Calculated properties

Crystal; Case; Method; Pore expansion (mean in-plane displacement of the nearest atoms away from the guest) [Å]
one H2O molecule on free-standing graphene with a divacancy whose 4 rim atoms are replaced by O; at the transition state for passing through; r2SCAN+rVV10; 0.14